Calculated properties

Sr3MoO6 (C2/m) was studied in PET-MAD-S 1.6 (machine-learned potential), where its average volume per atom equals 15 Å^3/atom.

Within LC-ωPBE+SOC, barium gold phosphide (Ba2AuP) (R3m, rhombohedral) is found to have an average volume per atom of 38 Å^3/atom.

Within WC, barium strontium iron sulfide (Ba3SrFe2S9) (P3m1, trigonal) (remark: not the ground state) is found to have a density of states within about 0.4 eV of the Fermi energy of 0.826 states/eV per atom and a largest local magnetic moment (spin contribution) of 2.162 Bohr magnetons.

Within r²SCAN, Pt4Ag2InGa (P4/mmm) is found to have an a of 2.944 Å, a lattice constant c of 29.80 Å, a density of 15.18 g cm⁻³ and a mean nearest-neighbour distance of 2.748 Å.

indium aluminum antimonide (InAl2Sb3) (Imm2, orthorhombic) (+1.5% shear strain between [010] and [100]) was studied in r²SCAN, where its computed energy band gap equals 1.2 eV.

Within SCAN+rVV10, VSn2SSe5 (P3m1, trigonal) (on the lattice of TaSn2SSe5) is found to have a magnetic moment per atom of 0.1 Bohr magnetons per atom.

intermetallic HfZr2Ag (P4/mmm, tetragonal) (+2% biaxial strain in the (110) plane) was studied in PET-MAD-S 1.6 (machine-learned potential), where its E_strain equals 4.226 meV per atom and its average in-plane stress (σxx + σyy)/2 (tensile > 0) equals 1.615 GPa.

silver indium fluoride (Ag2InF5) (Cmcm, orthorhombic) (-0.5% biaxial strain in the (010) plane) was studied in GGA-PBEsol, where its average volume per atom equals 17 Å^3/atom.

C7H5I2NO2 (P-1) was studied in HSE06+D3(BJ), where its computed smallest direct gap equals 3.669 eV and its orientationally averaged effective hole mass (harmonic average) equals 2.047 m_e.

FeCd2SeTe2 (C2/m, monoclinic) was studied in GGA-PBEsol, where its degree of spin polarisation around EF equals -0.48 % and its largest local magnetic moment (spin contribution) equals 2.510 Bohr magnetons.

Within DFT-LDA, Cr3Ge (Fm-3m) (+1% biaxial strain in the (111) plane) is found to have a density of states within about 0.2 eV of the Fermi energy of 1.052 states/eV per atom, an average vF of 2.746 10⁵ m/s, a largest local magnetic moment (spin contribution) of 0.000 Bohr magnetons and a degree of spin polarisation around EF of -71.78 %.

Within MACE-MPA-0 (machine-learned potential), barium bismuth oxide (BaBi2O4) (Fd-3m, cubic) (remark: without LO-TO splitting) is found to have a top zone-centre optical mode of 462 cm^-1.

Within r²SCAN+D3(BJ), C3H12GaN (R3m, rhombohedral) (at 6 GPa) (remark: doubtful) is found to have an orientationally averaged effective hole mass (harmonic average) of 1.060 m_e.

Within rev-vdW-DF2, TiMoS2Te2 (P-6m2) is found to have a c44 of 12.46 GPa and an isotropic Poisson ratio (VRH) of 0.286.

LaAsS (Pnma, orthorhombic) was studied in GGA-PBEsol, where its a equals 17.49 Å, its unit-cell edge length b equals 3.932 Å, its lattice constant c equals 4.009 Å, its density equals 5.925 g cm⁻³ and its mean nearest-neighbour distance equals 2.776 Å.

Nb2MoSe4Te2 (P3m1, trigonal) was studied in r²SCAN+rVV10, where its a equals 3.488 Å, its lattice constant c equals 20.63 Å, its density equals 6.515 g cm⁻³, its mean nearest-neighbour distance equals 2.643 Å, its minimum distance from Mo to its nearest neighbors equals 2.714 Å and its largest Mo–ligand distance in the first coordination shell equals 2.716 Å.

Within HSE, GaBN2 (P-4m2) is found to have a computed smallest direct gap of 4.913 eV.

Within CHGNet 0.3.0 (machine-learned potential), lead manganese tungsten oxide (Pb2MnWO6) (Fm-3m, cubic) (remark: without LO-TO splitting) is found to have a top zone-centre optical mode of 810 cm^-1.

TiTa2Al2 (P4/mbm) was studied in MS-B86bl, where its computed energy band gap equals 0.0 eV.

Within HSE, Cu3Au-type Pt3In (-0.8% uniaxial strain along [110]) is found to have a density of states within about 0.2 eV of the Fermi energy of 0.522 states/eV per atom and an average vF of 5.670 10⁵ m/s.

Within HSE, barium strontium calcium telluride (BaSrCa2Te8) (P422, tetragonal) is found to have a computed smallest direct gap of 1.616 eV and an orientationally averaged effective hole mass (harmonic average) of 0.329 m_e.

intermetallic Sr4PdCuZn2 (P-6m2, hexagonal) (on the lattice of Ba4PdCuZn2) was studied in HSE06+D3(BJ), where its density of states within about 0.2 eV of the Fermi energy equals 0.646 states/eV per atom.

Within HSE12, Sr2AlNbO6 (P4/mmm) (+2% uniaxial strain along [001], other dimensions held) is found to have a computed smallest direct gap of 3.017 eV.

potassium cobalt bromide (KCoBr3) (P6_3/mmc, hexagonal) (spins ferromagnetic) was studied in HSE, where its computed energy band gap equals 2.5 eV.